DFT results

formula  system  method  remark  transition-state Bader charge of the reacting Ti atom [e]  transition-state Bader charge of the reacting N atom [e]  transition-state Bader charge of the reacting In atom [e]  transition-state Bader charge of the reacting C atom [e]
bare (100) face of TiN  reaction InMe3 → InMe2* + Me* (InMe3 = trimethylindium), 1.16 nm² supercell  r²SCAN+rVV10  a structure isn't fully relaxed  1.94  -1.80  1.00  -0.43